Relaxed structures from a DFT study of interstitial H near the interface of HfO2 on Ge(001)

They can include metastable forms and reference structures, such as a clean host or a free molecule. Learned potentials proposed many of the starting structures, and made any amorphous part.

A periodic cell (Ge88H5Hf37O86, net moment 1 μB), relaxed in r2SCAN:
216
Lattice="11.3521 0 0 0 11.3521 0 -0.0988 -0.4446 27.7928" pbc="T T T"
Ge 11.129 8.831 0.433
Ge 0.392 2.479 0.477
Ge 8.226 5.533 0.468
Ge 5.905 7.971 0.466
Ge 2.717 0.09 0.571
Ge 5.178 3.263 0.641
Ge 8.793 -0.01 0.668
Ge 3.376 5.024 0.674
Ge 9.878 7.052 1.644
Ge 7.113 9.811 1.708
Ge 4.259 1.405 1.919
Ge 1.518 4.11 1.937
Ge 4.267 6.916 1.949
Ge 6.995 4.136 2.016
Ge 1.349 9.949 1.951
Ge 10.135 1.418 2.062
Ge 11.327 5.616 3.131
Ge 8.522 8.42 3.223
Ge 5.697 11.237 3.191
Ge 8.541 2.772 3.348
Ge 2.811 8.437 3.25
Ge 2.819 2.683 3.439
Ge 5.696 5.615 3.463
Ge 0.044 11.276 3.51
Ge 7.117 1.273 4.688
Ge 9.967 4.249 4.71
Ge 1.392 6.985 4.651
Ge 4.272 9.858 4.678
Ge 4.251 4.145 4.795
Ge 7.135 7.067 4.773
Ge 9.898 9.805 4.753
Ge 1.45 1.33 4.909
Ge 5.703 2.7 6.135
Ge 2.801 5.587 6.126
Ge -0.01 8.375 6.122
Ge -0.019 2.791 6.191
Ge 8.533 5.621 6.164
Ge 5.666 8.451 6.152
Ge 2.885 11.222 6.209
Ge 8.494 11.239 6.157
Ge 7.106 4.153 7.546
Ge 4.223 7.005 7.547
Ge 4.305 1.314 7.61
Ge 9.908 1.328 7.575
Ge 1.427 4.195 7.604
Ge 9.945 7.008 7.616
Ge 1.408 9.788 7.557
Ge 7.094 9.845 7.601
Ge 5.632 5.55 8.941
Ge -0.028 -0.142 8.952
Ge 5.7 -0.108 9.035
Ge 2.856 2.749 8.991
Ge 8.509 2.761 8.996
Ge 0.001 5.584 9.029
Ge 2.792 8.377 8.997
Ge 8.524 8.44 9.025
Ge 1.398 1.293 10.329
Ge 7.063 6.971 10.343
Ge 7.117 1.338 10.43
Ge 9.962 4.145 10.437
Ge 4.225 9.804 10.377
Ge 4.249 4.182 10.459
Ge 1.367 7.01 10.483
Ge 9.954 9.853 10.496
Ge 2.796 -0.11 11.744
Ge 0.022 2.65 11.818
Ge 5.687 2.728 11.845
Ge 8.522 5.621 11.772
Ge 5.612 8.34 11.758
Ge 8.566 -0.011 11.883
Ge 2.731 5.538 11.874
Ge -0.011 8.423 11.979
Ge 7.036 9.87 13.066
Ge 4.157 1.329 13.176
Ge 7.291 4.04 13.189
Ge 4.175 6.939 13.244
Ge 1.318 4.113 13.307
Ge 1.481 9.892 13.325
Ge 10.031 1.315 13.421
Ge 9.894 6.959 13.37
Ge 5.877 5.597 14.314
Ge 5.487 -0.229 14.437
Ge 8.168 8.32 14.536
Ge 10.819 5.059 14.559
Ge 3.159 8.697 14.637
Ge 2.616 2.517 14.678
Ge 9.144 3.243 14.679
O 6.732 7.19 14.719
Ge 0.262 0.053 14.869
O 4.365 9.955 15.258
O 1.467 1.313 15.526
H 6.295 0.436 15.569
O 5.825 5.174 16.044
H 11.279 5.331 15.978
O 3.472 2.833 16.163
O 2.539 8.449 16.245
O 7.961 8.78 16.253
O 10.871 10.768 16.303
O 8.794 2.966 16.429
O 2.976 5.631 16.405
O 8.427 5.905 16.684
Hf 6.529 7.097 16.861
O -0.044 7.902 17.035
O 4.906 8.032 17.229
O 4.275 0.519 17.317
O 8.012 0.496 17.443
O 5.748 3.013 17.517
Hf 7.47 4.166 17.473
Hf 1.789 6.898 17.453
Hf 3.945 4.397 17.583
Hf 3.966 9.787 17.561
O 2.038 10.652 17.556
Hf 2.382 1.327 17.67
Hf 6.143 1.077 17.936
O 0.212 5.654 17.958
Hf 0.203 9.72 18.007
Hf 8.124 9.825 18.112
O 2.164 3.339 18.154
Hf 9.775 6.737 18.197
O 6.065 10.256 18.188
Hf 9.683 1.59 18.413
O 5.779 5.605 18.393
O 0.464 1.229 18.546
O 7.578 7.683 18.528
O 9.824 10.931 18.744
O 1.836 8.341 18.899
O 9.811 8.648 18.852
O 8.002 2.692 19
O 10.426 3.479 18.991
O 8.275 5.231 18.983
O 2.744 5.678 18.95
Hf 0.864 4.29 19.324
O 3.932 9.893 19.582
O 2.855 1.14 19.736
O 5.72 0.96 19.848
O 4.22 3.78 19.915
Hf 6.739 6.426 19.938
O 0.498 10.223 20.056
O 7.746 10.214 20.095
O 10.185 6.16 20.183
Hf 9.004 3.982 20.47
O 5.933 8.157 20.501
Hf 0.972 0.877 20.606
O 10.047 1.347 20.565
Hf 5.751 10.245 20.577
Hf 2.402 9.111 20.735
O 1.23 2.887 20.849
Hf 9.61 10.436 20.848
Hf 4.401 2.075 20.888
Hf 3.373 5.442 20.902
O 1.193 5.46 21.091
O 7.801 5.415 21.348
O 3.329 7.378 21.322
O 5.338 5.8 21.545
O 9.541 8.62 21.821
O 10.412 3.862 21.91
Hf 10.944 6.757 21.915
O 4.159 9.573 22.033
O 2 10.856 21.955
O 8.017 2.996 22.074
O 0.891 8.301 22.137
O 5.405 0.372 22.222
O 10.885 -0.122 22.339
O 8.352 0.155 22.353
Hf 5.145 7.806 22.403
O 3.181 1.783 22.479
O 5.302 3.146 22.51
O 2.976 4.46 22.625
O 6.727 9.323 22.615
Hf 9.662 1.797 22.713
Hf 0.967 3.854 22.661
Hf 6.752 4.485 22.785
Hf 3.636 -0.107 23.284
O 9.443 6.515 23.281
O 0.357 2.018 23.412
O 6.792 6.866 23.419
Hf 0.602 9.892 23.407
Hf 8.385 8.321 23.489
O 0.364 5.598 23.649
Hf 6.801 -0.13 23.719
Hf 3.832 3.204 23.977
O 4.537 7.446 24.306
O 2.442 9.862 24.259
O 9.59 3.357 24.413
O 10.321 9.053 24.369
O 9.38 0.931 24.605
O 5.006 10.435 24.595
O 1.847 3.673 24.718
O 4.968 4.712 24.739
O 7.495 4.763 24.659
O 6.839 1.663 24.782
O 7.967 9.897 24.849
O 3.116 1.389 24.913
Hf 9.556 5.307 24.89
O 0.327 -0.2 25.139
Hf 1.132 1.682 25.263
Hf 6.056 6.316 25.257
Hf 1.434 5.714 25.494
O 8.261 7.128 25.492
Hf 3.658 8.871 25.535
O 2.148 7.524 25.639
Hf 9.746 10.586 25.573
Hf 8.413 2.342 25.724
O 10.986 5.728 26.232
H 8.471 7.621 26.291
O 11.092 2.395 26.634
O 5.255 7.84 26.613
O 8.654 4.095 26.902
O 2.645 5 26.912
H 0.373 8.062 26.909
O 8.558 0.559 26.984
H 5.537 2.434 27.015
O 3.346 9.955 27.191
O 1.579 0.917 27.538
O 6.772 6.107 27.511
O 9.854 9.719 27.55

A periodic cell (Ge88H5Hf37O86, charge -1), relaxed in r2SCAN:
216
Lattice="11.3521 0 0 0 11.3521 0 -0.0988 -0.4446 27.7928" pbc="T T T"
H 1.371 7.156 0.449
Ge 8.552 0.338 0.528
Ge 0.416 2.482 0.496
Ge 8.195 5.563 0.536
Ge 5.891 8.017 0.509
Ge 0.239 8.189 0.515
Ge 2.682 0.031 0.62
Ge 5.119 3.256 0.693
Ge 3.331 5.045 0.692
Ge 7.107 9.921 1.659
Ge 9.864 6.998 1.75
Ge 1.303 9.856 1.94
Ge 4.209 1.38 1.954
Ge 10.052 1.458 2.019
Ge 1.484 4.124 1.978
Ge 6.966 4.122 2.032
Ge 4.23 6.949 1.96
Ge 11.273 5.573 3.231
Ge 8.498 8.491 3.189
Ge 5.673 11.229 3.221
Ge 2.806 8.462 3.297
Ge 8.524 2.794 3.378
Ge 11.323 11.264 3.416
Ge 2.797 2.696 3.462
Ge 5.666 5.627 3.452
Ge 7.091 1.282 4.693
Ge 1.379 6.985 4.665
Ge 7.117 7.095 4.738
Ge 9.879 9.822 4.746
Ge 4.257 9.857 4.721
Ge 4.238 4.157 4.803
Ge 9.921 4.223 4.786
Ge 1.39 1.3 4.857
Ge 5.688 2.716 6.142
Ge 2.789 5.593 6.138
Ge 11.328 8.393 6.118
Ge 11.317 2.764 6.207
Ge 8.506 5.662 6.177
Ge 5.668 8.459 6.168
Ge 2.85 11.241 6.204
Ge 8.478 11.251 6.155
Ge 7.082 4.175 7.549
Ge 4.279 1.33 7.602
Ge 9.883 1.324 7.59
Ge 1.41 4.193 7.598
Ge 4.209 7.013 7.55
Ge 9.934 7.033 7.618
Ge 1.389 9.802 7.559
Ge 7.086 9.86 7.604
Ge -0.031 -0.122 8.967
Ge 5.68 -0.091 9.027
Ge 2.847 2.767 8.994
Ge 8.498 2.785 8.998
Ge -0.01 5.596 9.019
Ge 5.626 5.577 8.953
Ge 2.785 8.395 8.998
Ge 8.526 8.473 9.028
Ge 1.396 1.313 10.335
Ge 7.061 7.007 10.333
Ge 7.1 1.354 10.419
Ge 9.956 4.161 10.432
Ge 4.215 9.821 10.376
Ge 4.23 4.2 10.452
Ge 1.357 7.022 10.477
Ge 9.947 9.872 10.503
Ge 8.521 5.659 11.748
Ge 2.791 -0.094 11.75
Ge 0.022 2.671 11.82
Ge 5.671 2.75 11.83
Ge 5.618 8.373 11.757
Ge 8.568 0.022 11.884
Ge 2.73 5.563 11.88
Ge -0.005 8.45 11.982
Ge 7.273 4.083 13.134
Ge 7.041 9.901 13.067
Ge 4.146 1.352 13.169
Ge 4.184 6.967 13.234
Ge 1.312 4.133 13.31
Ge 1.473 9.922 13.343
Ge 10.032 1.337 13.426
Ge 9.885 6.985 13.357
Ge 5.881 5.625 14.3
Ge 5.5 -0.186 14.437
Ge 10.802 5.081 14.549
Ge 8.176 8.349 14.539
Ge 9.104 3.282 14.611
Ge 3.18 8.728 14.622
Ge 2.609 2.534 14.68
O 6.75 7.208 14.699
Ge 0.252 0.073 14.913
O 4.385 9.985 15.237
O 1.465 1.336 15.53
H 6.31 0.479 15.566
O 5.825 5.183 16.015
H 11.252 5.332 15.976
O 3.54 2.842 16.104
O 2.576 8.448 16.219
O 7.971 8.799 16.246
O 8.682 2.999 16.311
O 2.98 5.617 16.339
O 10.864 10.779 16.341
O 8.442 5.914 16.669
Hf 6.553 7.098 16.855
O 0.007 7.896 17.001
O 4.923 8.031 17.204
O 4.292 0.528 17.334
Hf 1.817 6.891 17.415
O 8.07 0.488 17.495
O 5.759 3.003 17.496
Hf 7.467 4.158 17.48
Hf 3.962 4.384 17.534
O 2.054 10.634 17.522
Hf 3.997 9.787 17.563
Hf 2.392 1.29 17.724
O 0.239 5.631 17.911
Hf 6.181 1.075 17.952
Hf 0.226 9.694 18.038
O 2.167 3.318 18.083
Hf 8.15 9.809 18.149
O 6.085 10.261 18.143
Hf 9.806 6.694 18.18
O 5.818 5.596 18.359
Hf 9.703 1.54 18.534
O 7.572 7.696 18.52
O 0.461 1.197 18.577
O 9.83 8.603 18.785
O 2.784 5.663 18.876
O 1.864 8.322 18.878
O 9.831 10.885 18.881
O 8.004 2.703 18.985
O 10.431 3.473 18.968
O 8.303 5.24 18.971
Hf 0.881 4.257 19.281
O 3.942 9.885 19.577
O 2.844 1.109 19.749
O 4.214 3.74 19.83
O 5.724 0.945 19.85
Hf 6.756 6.428 19.927
O 0.592 10.209 20.049
O 7.713 10.178 20.121
O 10.217 6.137 20.167
Hf 9.051 4.019 20.481
O 5.924 8.146 20.494
O 10.044 1.396 20.626
Hf 5.726 10.226 20.608
Hf 0.95 0.851 20.671
Hf 2.402 9.097 20.739
O 1.224 2.867 20.82
Hf 3.387 5.42 20.833
Hf 4.4 2.073 20.874
O 1.236 5.437 20.996
Hf 9.527 10.416 20.986
O 7.826 5.433 21.334
O 3.324 7.346 21.317
O 5.345 5.772 21.462
O 10.443 3.966 21.932
Hf 10.974 6.723 21.935
O 9.502 8.577 21.875
O 4.142 9.539 22.043
O 2.002 10.842 21.991
O 8.049 3.023 22.068
O 0.882 8.313 22.106
O 5.416 0.313 22.216
O 10.887 -0.131 22.368
O 8.351 0.158 22.363
O 5.329 3.147 22.431
Hf 5.135 7.757 22.393
O 3.205 1.741 22.47
O 3.046 4.369 22.507
Hf 1.021 3.89 22.623
O 6.713 9.237 22.669
Hf 9.628 1.87 22.813
Hf 6.734 4.505 22.758
Hf 3.644 -0.124 23.307
O 9.535 6.426 23.35
O 0.317 2.077 23.406
O 6.756 6.706 23.353
Hf 0.623 9.872 23.424
O 0.676 5.728 23.515
Hf 8.352 8.179 23.605
Hf 6.795 -0.16 23.751
Hf 3.886 3.179 23.959
O 4.609 7.502 24.328
O 2.437 9.863 24.308
O 9.505 3.378 24.449
O 10.354 9.016 24.382
O 6.516 1.701 24.641
O 1.901 3.681 24.642
O 5.006 10.426 24.621
O 9.071 0.974 24.688
O 7.349 4.541 24.721
O 4.893 4.746 24.705
O 7.938 9.844 24.843
O 3.117 1.38 24.913
O 0.28 -0.107 25.059
Hf 9.374 5.358 25.077
Hf 1.145 1.729 25.244
Hf 6.084 6.324 25.292
Hf 1.481 5.718 25.441
O 8.111 6.991 25.437
Hf 9.721 10.582 25.474
Hf 8.027 2.513 25.63
Hf 3.684 8.875 25.572
O 2.212 7.51 25.688
O 11.021 5.728 26.135
O -0.092 2.519 26.66
O 5.235 7.819 26.653
O 8.614 4.227 26.906
O 2.652 4.897 26.887
H 11.128 8.273 26.944
H 5.427 2.467 27.042
O 7.95 1.183 27.216
O 3.388 9.951 27.246
O 9.606 10.262 27.398
O 1.556 0.857 27.599
O 6.713 6.106 27.639

A periodic cell (Ge88H5Hf37O86, charge +1), relaxed in r2SCAN:
216
Lattice="11.3521 0 0 0 11.3521 0 -0.0988 -0.4446 27.7928" pbc="T T T"
Ge 11.081 8.865 0.423
Ge 0.429 2.506 0.489
Ge 8.193 5.559 0.51
Ge 5.906 8.003 0.472
Ge 2.726 0.08 0.59
Ge 8.751 0.072 0.685
Ge 5.168 3.269 0.666
Ge 3.363 5.047 0.661
Ge 9.85 7.076 1.657
Ge 7.107 9.838 1.724
Ge 4.249 1.408 1.938
Ge 4.249 6.947 1.935
Ge 1.331 9.945 1.941
Ge 1.515 4.142 1.954
Ge 6.981 4.144 2.044
Ge 10.128 1.464 2.058
Ge 11.318 5.651 3.149
Ge 8.515 8.454 3.242
Ge 5.693 11.255 3.216
Ge 2.798 8.452 3.252
Ge 8.534 2.795 3.365
Ge 0.033 -0.054 3.491
Ge 2.821 2.712 3.45
Ge 5.677 5.645 3.459
Ge 7.111 1.292 4.699
Ge 9.946 4.272 4.72
Ge 1.386 7.008 4.661
Ge 4.253 9.871 4.684
Ge 4.249 4.173 4.801
Ge 7.117 7.091 4.772
Ge 9.899 9.836 4.756
Ge 1.438 1.349 4.896
Ge 5.701 2.729 6.139
Ge 2.799 5.609 6.132
Ge -0.01 8.408 6.127
Ge 2.878 -0.099 6.21
Ge 8.494 -0.089 6.162
Ge -0.02 2.818 6.19
Ge 8.526 5.659 6.172
Ge 5.66 8.478 6.16
Ge 7.101 4.18 7.548
Ge 4.215 7.029 7.55
Ge 4.302 1.34 7.607
Ge 9.901 1.356 7.573
Ge 1.422 4.219 7.603
Ge 9.946 7.039 7.615
Ge 1.407 9.817 7.561
Ge 7.089 9.873 7.6
Ge 5.639 5.588 8.945
Ge -0.019 -0.1 8.955
Ge 5.697 -0.079 9.032
Ge 2.859 2.778 8.99
Ge 8.51 2.793 8.999
Ge 0.001 5.612 9.024
Ge 2.795 8.408 9.003
Ge 8.527 8.476 9.02
Ge 1.407 1.324 10.333
Ge 7.069 7.011 10.338
Ge 7.115 1.364 10.424
Ge 4.245 4.21 10.448
Ge 9.967 4.173 10.432
Ge 4.229 9.832 10.377
Ge 1.365 7.035 10.478
Ge 9.95 9.886 10.488
Ge 2.802 -0.084 11.746
Ge 0.031 2.682 11.815
Ge 5.687 2.76 11.833
Ge 8.529 5.66 11.755
Ge 5.625 8.379 11.76
Ge 8.573 0.026 11.885
Ge 2.74 5.57 11.875
Ge -0.006 8.46 11.97
Ge 7.047 9.903 13.071
Ge 4.159 1.36 13.166
Ge 7.292 4.081 13.154
Ge 4.189 6.969 13.235
Ge 1.321 4.141 13.305
Ge 1.479 9.922 13.325
Ge 10.043 1.346 13.416
Ge 9.892 6.993 13.354
Ge 5.89 5.628 14.301
Ge 5.492 -0.193 14.434
Ge 8.181 8.351 14.543
Ge 9.133 3.281 14.634
Ge 10.818 5.094 14.55
Ge 3.162 8.718 14.624
Ge 2.616 2.539 14.672
O 6.754 7.212 14.709
Ge 0.259 0.071 14.881
O 4.36 9.988 15.235
O 1.474 1.329 15.518
H 6.297 0.462 15.575
O 5.825 5.188 16.022
H 11.265 5.358 15.974
O 3.5 2.838 16.137
O 2.546 8.454 16.23
O 7.976 8.796 16.259
O 10.87 10.778 16.309
O 8.736 2.989 16.354
O 2.962 5.632 16.364
O 8.433 5.917 16.682
Hf 6.543 7.1 16.855
O -0.055 7.907 17.034
O 4.922 8.054 17.192
O 4.282 0.52 17.314
Hf 1.783 6.894 17.431
O 8.023 0.482 17.463
O 5.751 3.019 17.494
Hf 7.47 4.168 17.462
Hf 3.946 4.401 17.549
Hf 3.962 9.793 17.532
O 2.035 10.641 17.543
Hf 2.382 1.315 17.671
Hf 6.157 1.096 17.93
O 0.212 5.643 17.936
Hf 0.202 9.708 18.021
O 2.156 3.329 18.113
Hf 8.129 9.809 18.139
Hf 9.781 6.72 18.209
O 6.062 10.257 18.224
O 5.792 5.615 18.37
Hf 9.681 1.553 18.46
O 7.575 7.689 18.527
O 0.461 1.202 18.553
O 9.826 10.893 18.776
O 2.76 5.683 18.899
O 1.811 8.32 18.905
O 9.819 8.62 18.901
O 7.995 2.689 18.979
O 10.421 3.458 18.97
O 8.281 5.229 18.977
Hf 0.858 4.266 19.294
O 3.904 9.863 19.555
O 2.846 1.115 19.724
O 5.706 0.972 19.834
O 4.206 3.769 19.843
Hf 6.749 6.414 19.935
O 0.505 10.201 20.069
O 7.739 10.191 20.123
O 10.196 6.103 20.186
Hf 9.022 3.981 20.469
O 5.975 8.165 20.535
Hf 5.713 10.231 20.505
Hf 0.964 0.857 20.609
O 10.031 1.341 20.574
Hf 2.391 9.088 20.744
O 1.228 2.863 20.831
Hf 3.374 5.437 20.849
Hf 4.38 2.09 20.85
Hf 9.605 10.348 20.888
O 1.215 5.441 21.024
O 7.805 5.388 21.339
O 3.321 7.365 21.347
O 5.333 5.788 21.476
O 10.432 3.859 21.913
Hf 10.976 6.73 21.918
O 9.546 8.537 21.876
O 4.188 9.56 22.018
O 1.996 10.83 21.973
O 8.043 2.971 22.08
O 5.441 0.328 22.196
O 0.879 8.323 22.167
O 10.893 -0.118 22.34
O 8.377 0.079 22.363
O 5.323 3.129 22.445
Hf 5.158 7.765 22.408
O 3.21 1.732 22.462
O 3.02 4.375 22.522
Hf 0.997 3.869 22.636
Hf 9.68 1.813 22.718
Hf 6.744 4.47 22.781
O 6.786 9.201 22.805
Hf 3.644 -0.131 23.279
O 9.526 6.417 23.332
O 0.35 2.036 23.432
O 6.771 6.675 23.366
Hf 0.587 9.905 23.424
O 0.608 5.696 23.536
Hf 6.797 -0.11 23.64
Hf 8.403 8.16 23.602
Hf 3.872 3.188 23.945
O 4.599 7.477 24.334
O 2.422 9.891 24.297
O 9.576 3.384 24.442
O 10.188 9.194 24.393
O 9.201 0.946 24.592
O 5.013 10.427 24.6
O 6.677 1.664 24.696
O 1.891 3.688 24.672
O 7.415 4.524 24.739
O 4.943 4.72 24.687
O 3.141 1.395 24.91
Hf 9.409 5.366 25.065
O 7.825 9.868 25.105
O 0.299 -0.134 25.171
Hf 1.177 1.747 25.263
Hf 6.102 6.304 25.28
Hf 1.468 5.735 25.441
O 8.153 7.009 25.442
Hf 3.679 8.89 25.545
Hf 8.216 2.485 25.607
Hf 9.778 10.721 25.649
O 2.185 7.54 25.669
H 7.144 9.589 25.733
O 11.022 5.745 26.174
O 5.343 7.919 26.604
O 11.199 2.476 26.65
O 8.647 4.138 26.94
O 2.659 4.973 26.884
H 0.271 8.083 26.878
O 8.502 0.623 26.992
H 5.548 2.443 27.042
O 3.391 9.959 27.223
O 1.596 0.912 27.571
O 6.698 6.073 27.579
O 9.867 9.823 27.604

A periodic cell (Ge88H5Hf37O86, charge -1), relaxed in r2SCAN:
216
Lattice="11.3521 0 0 0 11.3521 0 -0.0988 -0.4446 27.7928" pbc="T T T"
Ge 0.048 7.731 0.006
H 1.445 7.185 0.299
Ge 8.559 0.351 0.527
Ge 0.417 2.482 0.503
Ge 8.158 5.524 0.545
Ge 5.889 8.004 0.512
Ge 2.566 11.288 0.641
Ge 5.086 3.192 0.69
Ge 3.352 5.022 0.714
Ge 7.104 9.927 1.641
Ge 9.845 6.949 1.712
Ge 1.082 9.676 1.779
Ge 4.145 1.312 1.925
Ge 10.066 1.448 2.031
Ge 1.497 4.108 1.989
Ge 6.928 4.071 2.017
Ge 4.223 6.946 1.967
Ge 8.536 8.517 3.149
Ge 11.29 5.574 3.216
Ge 2.745 8.498 3.211
Ge 5.656 11.221 3.207
Ge 8.52 2.785 3.369
Ge 5.673 5.615 3.441
Ge 0.032 11.233 3.366
Ge 2.809 2.674 3.465
Ge 1.396 6.998 4.64
Ge 7.084 1.272 4.679
Ge 7.143 7.094 4.7
Ge 4.231 9.832 4.681
Ge 9.908 9.847 4.723
Ge 1.384 1.29 4.848
Ge 4.243 4.15 4.797
Ge 9.919 4.225 4.767
Ge 5.692 2.709 6.135
Ge 2.788 5.591 6.121
Ge -0.02 8.392 6.098
Ge 5.672 8.452 6.128
Ge 8.477 11.243 6.138
Ge 11.318 2.764 6.191
Ge 8.513 5.664 6.163
Ge 2.854 11.231 6.184
Ge 7.088 4.173 7.536
Ge 4.22 7.009 7.529
Ge 1.393 9.798 7.546
Ge 4.278 1.321 7.59
Ge 9.882 1.323 7.573
Ge 1.411 4.192 7.585
Ge 9.94 7.035 7.604
Ge 7.082 9.851 7.584
Ge 5.629 5.574 8.941
Ge -0.029 -0.124 8.953
Ge 5.683 -0.098 9.013
Ge 2.847 2.762 8.982
Ge 8.501 2.782 8.988
Ge -0.006 5.596 9.008
Ge 2.793 8.393 8.983
Ge 8.525 8.469 9.015
Ge 1.397 1.309 10.329
Ge 7.062 7.003 10.326
Ge 7.101 1.35 10.409
Ge 4.233 4.196 10.443
Ge 9.961 4.16 10.423
Ge 4.218 9.82 10.37
Ge 1.364 7.019 10.466
Ge 9.946 9.87 10.491
Ge 2.793 -0.095 11.748
Ge 8.524 5.655 11.742
Ge 0.024 2.669 11.815
Ge 5.675 2.747 11.825
Ge 5.619 8.369 11.753
Ge 8.567 0.02 11.877
Ge 2.735 5.56 11.874
Ge -0.002 8.448 11.969
Ge 7.28 4.078 13.134
Ge 7.042 9.898 13.064
Ge 4.151 1.352 13.172
Ge 4.185 6.964 13.235
Ge 1.316 4.13 13.306
Ge 9.888 6.984 13.349
Ge 1.474 9.914 13.338
Ge 10.031 1.336 13.421
Ge 5.889 5.623 14.3
Ge 5.496 -0.195 14.437
Ge 10.807 5.083 14.546
Ge 8.18 8.35 14.539
Ge 9.11 3.28 14.618
Ge 3.174 8.721 14.631
Ge 2.608 2.531 14.686
O 6.753 7.209 14.703
Ge 0.248 0.065 14.9
O 4.376 9.983 15.244
O 1.46 1.328 15.527
H 6.304 0.468 15.571
O 5.838 5.182 16.017
H 11.256 5.342 15.971
O 3.494 2.83 16.148
O 2.567 8.446 16.232
O 7.97 8.798 16.25
O 8.693 3.001 16.328
O 10.865 10.773 16.332
O 2.978 5.62 16.381
O 8.44 5.918 16.68
Hf 6.548 7.1 16.853
O -0.011 7.9 17.017
O 4.924 8.04 17.207
O 4.286 0.526 17.333
Hf 1.801 6.895 17.437
O 8.054 0.491 17.487
O 5.747 3.008 17.508
Hf 7.461 4.164 17.478
O 2.047 10.64 17.54
Hf 3.941 4.38 17.574
Hf 3.987 9.791 17.567
Hf 2.385 1.306 17.704
Hf 6.17 1.078 17.949
O 0.224 5.639 17.937
Hf 0.215 9.702 18.039
O 2.143 3.326 18.126
Hf 8.142 9.81 18.147
Hf 9.791 6.702 18.195
O 6.079 10.261 18.168
O 5.802 5.6 18.367
Hf 9.696 1.549 18.515
O 7.572 7.692 18.523
O 0.458 1.197 18.571
O 9.823 8.608 18.817
O 9.829 10.891 18.842
O 2.749 5.669 18.92
O 1.847 8.33 18.894
O 7.999 2.701 18.992
O 10.428 3.47 18.985
O 8.295 5.236 18.978
Hf 0.863 4.28 19.323
O 3.934 9.885 19.583
O 2.843 1.118 19.742
O 5.723 0.952 19.849
O 4.203 3.756 19.848
Hf 6.745 6.426 19.929
O 0.546 10.207 20.071
O 7.727 10.189 20.123
O 10.207 6.129 20.193
Hf 9.029 4.001 20.49
O 5.924 8.15 20.492
Hf 0.956 0.86 20.648
O 10.042 1.373 20.607
Hf 5.734 10.229 20.601
Hf 2.399 9.1 20.748
O 1.23 2.872 20.847
Hf 4.397 2.075 20.871
Hf 3.378 5.427 20.869
Hf 9.558 10.42 20.958
O 1.212 5.45 21.068
O 7.806 5.417 21.336
O 3.319 7.357 21.331
O 5.335 5.785 21.479
O 10.436 3.895 21.93
Hf 10.956 6.738 21.947
O 9.515 8.582 21.871
O 4.146 9.549 22.044
O 2.002 10.85 21.983
O 8.042 3.018 22.097
O 0.888 8.305 22.134
O 5.414 0.328 22.213
O 10.887 -0.109 22.377
O 8.362 0.162 22.363
O 5.321 3.16 22.419
Hf 5.142 7.771 22.398
O 3.207 1.755 22.475
O 3.025 4.397 22.555
Hf 1.008 3.874 22.665
O 6.714 9.261 22.654
Hf 9.653 1.871 22.804
Hf 6.728 4.512 22.779
Hf 3.645 -0.116 23.302
O 9.499 6.434 23.335
O 6.774 6.732 23.352
Hf 0.623 9.889 23.428
O 0.331 2.074 23.454
O 0.541 5.662 23.627
Hf 8.35 8.208 23.591
Hf 6.81 -0.126 23.73
Hf 3.904 3.176 23.963
O 4.637 7.515 24.331
O 2.44 9.871 24.306
O 10.349 9.03 24.374
O 9.555 3.425 24.472
O 6.544 1.735 24.631
O 5.008 10.432 24.62
O 9.1 1.007 24.683
O 1.93 3.678 24.673
O 7.41 4.587 24.726
O 4.955 4.748 24.668
O 7.933 9.873 24.832
O 3.145 1.379 24.915
O 0.287 -0.109 25.076
Hf 9.401 5.386 25.07
Hf 1.174 1.712 25.29
Hf 6.112 6.347 25.298
O 8.141 7.016 25.44
Hf 1.528 5.706 25.464
Hf 9.717 10.6 25.47
Hf 8.063 2.536 25.632
O 2.258 7.474 25.614
Hf 3.722 8.913 25.565
O 11.039 5.941 26.302
O -0.052 2.58 26.668
O 5.248 7.835 26.652
O 8.658 4.249 26.901
O 2.663 4.897 26.905
H 11.12 8.452 26.862
H 5.403 2.451 27.03
O 7.98 1.204 27.202
O 3.344 9.934 27.235
O 9.599 10.269 27.385
O 1.536 0.845 27.585
O 6.705 6.093 27.613
